La₂SSe₂ (space group P6̄m2) (-1.2% equibiaxial strain in (101̄0)) was studied in HSE06@PBE, where its calculated band gap equals 1.99 eV.

In₂GaAlS₆ (space group R3) (under 4 GPa) was studied in GW (G₀W₀@PBE), where its calculated band gap equals 1.84 eV.